Calculated properties

r2SCAN+rVV10 shifted to the HSE06 gap gives C13H9ClFNO (Cc) a refractive index n for 589 nm light polarised at 12° to the c axis of 1.74, a refractive index along the b axis at 589 nm of 1.79 and an index of refraction at 29° to the a-axis for a wavelength of 589 nm of 1.93.
r2SCAN shifted to the HSE06 gap gives K3YSb2O6 (P-3m1) a n(E ⊥ c) at 589 nm of 1.94 and a n_c(589 nm) of 1.84.